{"formula": "P-3m1 Ag2F(01-11) on Fd-3m HfMo2(110)", "xc": "r2SCAN+rVV10", "work of separation [J m⁻²]": 3.62, "shortest interfacial contact distance [angstrom]": 2.08, "ΔΦ (Ag2F relative to HfMo2) [eV]": 0.74}
{"formula": "Sb(0001)/MoSi2(101)", "xc": "r2SCAN+rVV10", "work of separation [J m⁻²]": 0.93, "wetting angle θ [°]": 0, "vertical distance across the interface [angstrom]": 2.13}
{"formula": "I41/a SrWO4(101) on P61 In2Se3(10-10)", "xc": "r2SCAN+rVV10", "work of separation [J m⁻²]": 0.50, "shortest interfacial contact distance [angstrom]": 2.18, "dipole potential step across the interface [eV]": -1.63}
{"formula": "Nb2GaC(0001) [P63/mmc] on Ge2Sb2Te5(0001) [P-3m1]", "xc": "r2SCAN+rVV10", "remark": "this method failed a lab check: work of separation", "work of separation [J m⁻²]": 2.52}
{"formula": "FeSe2(001) [Pnnm] on Sb2Te3(0001) [R-3m]", "xc": "r2SCAN+rVV10", "work of separation [J m⁻²]": 0.49, "shortest interfacial contact distance [angstrom]": 2.63, "dipole potential step across the interface [eV]": 0.37}
{"formula": "BN(100) [F-43m] on BaSnF6(10-10) [R-3]", "xc": "r2SCAN+rVV10", "work of separation [J m⁻²]": 1.34, "shortest interfacial contact distance [angstrom]": 1.36, "dipole potential step across the interface [eV]": 0.00}
{"formula": "P-3m1 Ti2O(01-11) on F-43m GaP(110)", "xc": "r2SCAN+rVV10", "remark": "this method failed a lab check: work of separation", "work of separation [J m⁻²]": 2.06}
{"formula": "Pt2Si(101) [I4/mmm] on Mg2SiO4(100) [Pnma]", "xc": "r2SCAN+rVV10", "remark": "this method failed a lab check: work of separation", "work of separation [J m⁻²]": 0.89}